Calculated properties

With HSE06+D3(BJ), we obtain for tungsten on the hafnium site near the a-HfO2/1L-WSe2 interface (1.8 Å deep in the a-HfO2 layer measured from interface 1, bonded to 5 O) (remark: one site in one model; includes a wider rearrangement of the stack; this method missed its lab check; includes rebonding) a vertical 0→+1 CTL above the VBM of 1L WSe2 of -0.02 eV, an E_rel (q: 0 → +1, after the vertical transition) of 1.44 eV and a mass-weighted displacement ΔQ between charge states +1 and 0 of 36.0 amu^½ Å.